Computed values

Task: estimate the ωB97M-V//ωB97X-D3(BJ) result for gaseous CoMe(CO)3⁺ (cation of: tricarbonyl(methyl)cobalt).
Answer: 2S+1 (ground state) 2

Q: What does r²SCAN+rVV10 give for initially bare amorphous InGaZnO4, after adsorbing 12.0 H per nm² (1.16 nm² cell) (remark: a rebuilt layer, which a real surface needn't reach; from a provisional projection; one patch of a glass that a learned potential made)?
A: The initial-state average ICOHP of the back bonds to O left unbroken, for surface Zn that gains 1 added H neighbors is -2.02 eV and the final-state average ICOHP of the unbroken back bonds to O of surface Zn atoms having 1 added H neighbours is -1.81 eV.